First-principles data

N12 gives CdZn2HgSeTe3 in Cm a longitudinal speed of sound in a polycrystal of 3.332 km/s, a transverse speed of sound in a polycrystal of 1.737 km/s and an elastic Debye temperature of 186.3 K. r2SCAN meta-GGA predicts that RhIn2 in Fm-3m, #225 has a longitudinal speed of sound in a polycrystal of 4.125 km/s, a transverse speed of sound in a polycrystal of 1.901 km/s and an elastic Debye temperature of 231.0 K. DFT (PBEsol) gives Hf6SeS5 in P-62m, #189 a longitudinal speed of sound in a polycrystal of 5.198 km/s, a transverse speed of sound in a polycrystal of 3.039 km/s and an elastic Debye temperature of 391.4 K. DFT (PBEsol) predicts that ordered Zr0.5Ti1.5N in Amm2, #38 has a longitudinal speed of sound in a polycrystal of 8.115 km/s, a transverse speed of sound in a polycrystal of 4.646 km/s and an elastic Debye temperature of 654.3 K. DFT (PBEsol) gives VPtAl in F-43m, #216 a longitudinal speed of sound in a polycrystal of 5.332 km/s, a transverse speed of sound in a polycrystal of 2.704 km/s and an elastic Debye temperature of 354.5 K. r2SCAN meta-GGA predicts that MgLa3O in Pm-3m, #221 has a longitudinal speed of sound in a polycrystal of 4.308 km/s, a transverse speed of sound in a polycrystal of 2.493 km/s and an elastic Debye temperature of 275.1 K. PET-OMat-S (machine-learned potential) gives NiIr7 in Fm-3m, #225 a longitudinal speed of sound in a polycrystal of 5.138 km/s, a transverse speed of sound in a polycrystal of 2.919 km/s and an elastic Debye temperature of 399.3 K. MACE-MPA-0 (machine-learned potential) predicts that NbRhGe in F-43m, #216 has a longitudinal speed of sound in a polycrystal of 5.854 km/s, a transverse speed of sound in a polycrystal of 2.757 km/s and an elastic Debye temperature of 351.4 K.